{"compound": "the reaction AlH2(acac)* → AlH(acac)* + H* on Al/Cu-terminated η2-CuAl(001) (axes b < c < a)", "system": "acac: acetylacetonate", "method": "rev-vdW-DF2", "remark": "this method puts whole depositions too far uphill", "ΔE of reaction with adsorbates at infinite separation [eV]": 0.07}
{"compound": "B- and P-doped silica glass with B:P:Si = 3:2:14 (simulated as Si28B6P4O75)", "system": "reaction B-O + H2S → B-SH + H-O of one molecule with one B-O bond, at one 1.36 Å bond picked for a low product, with the attacked B bonded to 3 O, and the leaving O to 1 B and 1 Si at an angle of 149° to the bond", "method": "rev-vdW-DF2 on r²SCAN+rVV10 geometries", "remark": "the same calculation in r2SCAN+rVV10 missed its lab check on reaction energies; the glass is a bond-switching model; other bonds change too", "E(product) − E(empty glass) − E(free molecule) [eV]": -0.03}
{"compound": "the reaction CH3CH(CH3)OH* → CH3CH(CH2)OH* + H* on Pt(111)", "method": "r²SCAN+rVV10//rev-vdW-DF2", "remark": "not checked against measurements", "ΔE of reaction with adsorbates at infinite separation [eV]": -0.28}
{"compound": "surface step H2O* + I* → HI* + OH* on the Sc/Si-terminated (010) surface of ScSi, indexed with axes c < a < b", "method": "optB88-vdW//rev-vdW-DF2", "remark": "not checked against measurements", "ΔE of reaction with adsorbates at infinite separation [eV]": 1.04}
{"compound": "surface step SiCH3* → CH3* + Si* on the Ni termination of δ-Ni2Si(100) (cell axes b < a < c) covered beforehand with 2.9 PF3 per nm²", "system": "1.05 nm² cell", "method": "r²SCAN+rVV10//rev-vdW-DF2", "remark": "not checked against measurements", "ΔE of reaction with adsorbates at infinite separation [eV]": 0.39}
{"compound": "surface reaction CH3NC(CH3)(O)NCH3_ads → CH3NC(CH3)O_ads + CH3N_ads over Cu(111)", "method": "optB88-vdW//rev-vdW-DF2", "remark": "not checked against measurements", "ΔE of reaction with adsorbates at infinite separation [eV]": -1.44}
{"compound": "*CH3OH → *CH2OH + *H on the Al/Ru-terminated RuAl(110) facet", "method": "optB88-vdW//rev-vdW-DF2", "remark": "not checked against measurements", "ΔE of reaction with adsorbates at infinite separation [eV]": -0.08}
{"compound": "NH3* + O* -> NH2* + OH* on Hf/N-terminated HfN (100)", "method": "rev-vdW-DF2", "remark": "not checked against measurements", "ΔE of reaction with adsorbates at infinite separation [eV]": -0.64}
{"compound": "hydroxylated monoclinic ZrO2(-111) with 4.5×10¹⁴ cm⁻² bridging OH groups", "system": "reaction O-Zr(C5H5)(NMe2)2* → O-ZrH(C5H5)(NMe2)* + MeN=CH2 (β-hydride elimination; following O-H* + ZrCp(NMe2)3 → O-Zr(C5H5)(NMe2)2* + HNMe2; the grafted Zr is bonded to two O of the surface), 1.33 nm² cell", "method": "rev-vdW-DF2//r²SCAN+rVV10", "remark": "not checked against measurements", "reaction energy with products at infinite separation [eV]": 1.60, "reaction energy, final state = products on the surface before desorption [eV]": 0.86, "ΔE_des of the gaseous product [eV]": 0.74}
{"compound": "Si3H8* → SiH3SiH2* + SiH3* step on Si-terminated NbSi2(10-12) already holding 3.9 N(CH3)2* per nm²", "system": "1.53 nm² cell", "method": "RPBE//rev-vdW-DF2", "remark": "not checked against measurements; an adsorbed state may be short-lived; it may split as it lands; the surface itself rearranges; the layer rearranges into a higher form than its reference, and a lower one may exist", "ΔE of reaction with adsorbates at infinite separation [eV]": 0.40}
{"compound": "Ge(100) 2×1 with both atoms of every dimer bearing one I", "system": "etch step (*Ge)2(*GeI)GeI + H(g) → Ge-H-Ge, with the radical bridging the two atoms whose bond has parted (H• breaking the Ge-Ge dimer bond), 1.28 nm² cell", "method": "HSE06-D3(BJ)//r²SCAN+rVV10", "remark": "not checked against measurements; its electronic state is in doubt", "energy change from the separated reactants to the product [eV]": -0.85}
{"compound": "β-Si3N4(0001) with 6.0 NH2 and 6.0 NH per nm²", "system": "reaction N-SiHCl2* + NH2 → N-SiCl2(NH2)* + H (ligand's substitution by a radical; following N-H* + SiHCl3 → N-SiHCl2* + HCl; the grafted Si is bonded to one NH of the surface), 1.50 nm² cell", "method": "r²SCAN+rVV10", "remark": "not checked against measurements", "E_rxn (separated products vs. separated reactants) [eV]": -0.78}
{"compound": "Si(100) 2×1 with both atoms of every dimer bearing one I", "system": "etch step F(g) → F (on its neighbour Si), with none of the surface's bonds parted (the first reaction of F• near the Si-Si dimer bond of (*Si)2(*SiI)SiI), 1.18 nm² cell", "method": "HSE06-D3(BJ)//r²SCAN+rVV10", "remark": "not checked against measurements; includes the strain of a crowded layer; its electronic state is in doubt", "energy change from the separated reactants to the product [eV]": -2.50}
{"compound": "(110) facet of MgF2", "system": "ligand transfer F* + AlCl3 → Cl* + AlFCl2, which hands Cl to a top Mg atom (originally bonded to 5 F), 1.58 nm² cell", "method": "ωB97M-V//r²SCAN+rVV10", "remark": "not checked against measurements; the ligand ends on another atom", "reaction energy from the strongest-bound state located to the separated products [eV]": 2.78}
{"compound": "amorphous SiO2 slab with an areal density of 4.1 OH per nm²", "system": "etch step (*O)2SiF(OH) + HF(g) + NH3(g) → (*O)2SiF2 + H2O(g) + NH3(g) (HF replacing OH, with NH3 as the proton's relay), at a site where one Si atom starts bonded to F at 1.59, O at 1.59, O at 1.61, O at 1.63 Å, 1.45 nm² cell", "method": "ωB97M-V//r²SCAN+rVV10 with a CCSD(T) cluster correction", "remark": "not checked against measurements; one patch of a glass that a learned potential made; one site of one small amorphous model; the reference surface relaxed to a lower form; the surface is metastable, as it has a lower form", "reaction energy at infinite separation of both reactants and products [eV]": -0.28}
{"compound": "AlH2I_ads → AlHI_ads + H_ads on aluminum-terminated NiAl(100)", "method": "RPBE//rev-vdW-DF2", "remark": "this method puts whole depositions too far uphill", "ΔE of reaction with adsorbates at infinite separation [eV]": -0.38}